DFT results

When the band of the Zr-O stretch of O bonded to Hf and Zr (mixed with the Hf-O stretch of O bonded to Hf and Zr; one mode per cell) at the reacting site after the step Hf-O-H* + ZrCl4 → Hf-O-ZrCl3* + HCl (earlier: HfCl4 binds at O-H and loses Cl as HCl, then H2O replaces the grafted group's Cl with OH, releasing HCl (three times)) on α-cristobalite SiO2(101) surface with 4.9 single silanol groups per nm² (1.6 nm² per periodic cell) is calculated with PBEsol (remark: such values missed their lab check in r2SCAN+rVV10; the product may have lower forms; less sure, as it couples to atoms that were held), the vibrational frequency in the harmonic approximation is 613 1/cm. When the band of the skeletal bend at C bonded to O and W (mixed with the skeletal bend at W bonded to four C and four Ru; the lower in wavenumber of 2 such; 2 modes per cell) at the reacting site after the step W(CO)5* → W(CO)4* + CO* (earlier: W(CO)6 dissociates at its bond to CO) on Ru(0001) with no preadsorbed species (1.0 nm² per periodic cell) is calculated with PBEsol (remark: such values missed their lab check in r2SCAN+rVV10; the product may have lower forms), the intensity-weighted centroid of the harmonic frequencies is 375 1/cm. We ran r2SCAN+rVV10 on the band of the antisymmetric Mo-O stretch of O bonded to Hf and Mo (one mode per cell) at the reacting site after the step O-H* + MoO2Cl2 → O-MoO2Cl* + HCl on amorphous HfO2 slab bearing 6.7 OH per square nanometer of surface (1.2 nm² per periodic cell) (remark: such values missed their lab check in r2SCAN+rVV10; one small patch, and a learned potential made the glass; the product may have lower forms) and found that its vibrational frequency in the harmonic approximation is 789 1/cm and its harmonic frequency with H replaced by D is 800 1/cm. We ran r2SCAN+rVV10 on the band of the antisymmetric deformation of CH3 bonded to O (4 modes per cell) at the reacting site after the step N-H* + Si(nPr)(OMe)3 → N-Si(nPr)(OMe)2* + MeOH on β-Si3N4(0001) with 6.0 NH2/nm² and 6.0 NH/nm² (1.5 nm² per periodic cell) (remark: such values missed their lab check in r2SCAN+rVV10; the product may have lower forms) and found that its intensity-weighted centroid of the harmonic frequencies is 1486 1/cm and its harmonic frequency with H replaced by D is 1072 1/cm. We ran rev-vdW-DF2 on the band of the bend of CH bonded to two C and two Mo (mixed with the C-C stretch of CH bonded to two C and two Mo; C-C stretch of CH bonded to two C and Mo; the 2nd highest in wavenumber of 7 such; one mode per cell) at the reacting site before the step C5H5* + H* → CpH (earlier: CpH dissociates at a bond to H) on Mo(110) with no preadsorbed species (1.1 nm² per periodic cell) (remark: such values missed their lab check in r2SCAN+rVV10) and found that its vibrational frequency in the harmonic approximation is 1256 1/cm. We ran r2SCAN+rVV10 on the band of the bend of OH bonded to Ga and In (one mode per cell) at the reacting site after the step O-HfCl3* + H2O → O-HfCl2(OH)* + HCl (earlier: HfCl4 binds at O-H and loses Cl as HCl) on amorphous InGaZnO4 slab bearing 6.9 OH per square nanometer of surface (1.2 nm² per periodic cell) (remark: such values missed their lab check in r2SCAN+rVV10; one small patch, and a learned potential made the glass; other bonds also changed, which the equation doesn't show; the product may have lower forms) and found that its vibrational frequency in the harmonic approximation is 961 1/cm and its harmonic frequency with H replaced by D is 719 1/cm. We ran RPBE at r2SCAN's lattice on the H interstitial neighboring an O-site vacancy in alpha-quartz germanium(IV) oxide (charge -1, C2 symmetry, local vibrational mode: the highest of 4, mainly a stretch of O-H) (remark: the structure may be metastable in r2SCAN) and found that its vibrational frequency in the harmonic approximation is 3596 1/cm. We ran rev-vdW-DF2 on the band of the Hf-Cl stretch of Cl bonded to Hf (one mode per cell) at the reacting site before the step O-H* + O-HfCl3* → (O)2HfCl2* + HCl (earlier: HfCl4 binds at O-H and loses Cl as HCl) on (-111) facet of monoclinic ZrO2 hydroxylated to 4.5 bridging OH sites per nm² (1.3 nm² per periodic cell) (remark: such values missed their lab check in r2SCAN+rVV10; less sure, as it couples to atoms that were held) and found that its vibrational frequency in the harmonic approximation is 335 1/cm. We ran r2SCAN on a P-on-In antisite defect neighboring a Cd dopant on an In site in zinc blende indium monophosphide (charge -1, C1 symmetry, local vibrational mode: the 9th highest of 10, in a phonon gap) (remark: its lab check passed, but had no case like this) and found that its vibrational frequency in the harmonic approximation is 213 1/cm. When the band of the bend of OH bonded to three La (the highest in wavenumber of 4 such; one mode per cell) at the reacting site after the step O-H* + O-HfCl3* → (O)2HfCl2* + HCl (earlier: HfCl4 binds at O-H and loses Cl as HCl) on hydroxylated h-La2O3(0001) (10.0 OH nm⁻²) (1.2 nm² per periodic cell) is calculated with rev-vdW-DF2 (remark: such values missed their lab check in r2SCAN+rVV10; one of several forms of this termination; the product may have lower forms), the vibrational frequency in the harmonic approximation is 870 1/cm. When the band of the N-H stretch of weakly hydrogen-bonded NH bonded to Ga and Si (one mode per cell) at the reacting site after the step N-H* + SiMe3(NMe2) → N-SiMe3* + HNMe2 on NH2/H-terminated GaN(10-10) (one NH2 on each surface Ga, one H on each surface N) (1.0 nm² per periodic cell) is calculated with PBEsol (remark: another conformer than in r2SCAN+rVV10; the product may have lower forms), the vibrational frequency in the harmonic approximation is 3275 1/cm. We ran rev-vdW-DF2 on the band of the C-C stretch of CH3 bonded to C (mixed with the N-C stretch of CH2 bonded to C and N; the 3rd highest in wavenumber of 3 such; 2 modes per cell) at the reacting site after the step Si-H* + Hf(NEtMe)4 → Si-Hf(NEtMe)3* + HNEtMe on 2×1-reconstructed (100) face of silicon with one hydrogen atom chemisorbed on every dimer atom (1.2 nm² per periodic cell) (remark: the product may have lower forms) and found that its intensity-weighted centroid of the harmonic frequencies is 876 1/cm. We ran PBEsol on the band of the rock of CH2 bonded to two C (the lower in wavenumber of 2 such; one mode per cell) at the reacting site after the step Ru(chd)(CO)3 → Ru(chd)(CO)2* + CO (chd = 1,3-cyclohexadiene) on hydroxylated (0001) surface of α-Al2O3 at a bridging OH coverage of 15.3 nm⁻² (1.4 nm² per periodic cell) (remark: such values missed their lab check in r2SCAN+rVV10; the product may have lower forms) and found that its vibrational frequency in the harmonic approximation is 781 1/cm. We ran PBEsol at r2SCAN's lattice on the H interstitial neighboring a Na dopant on a Cu site in cuprite (red copper oxide) (charge +1, C1 symmetry, local vibrational mode: the highest of 6, mainly a stretch of O-H) (remark: the structure may be metastable in r2SCAN) and found that its vibrational frequency in the harmonic approximation is 3138 1/cm. We ran PBEsol on a substitutional Si dopant neighboring a substitutional As dopant in diamond-cubic germanium (Fd-3m, no. 227) (at the measured lattice, charge +1, C3v symmetry, local vibrational mode: the highest of 2, 2-fold degenerate) and found that its harmonic wavenumber for a supercell of 64 lattice sites with single-k-point sampling is 379 1/cm.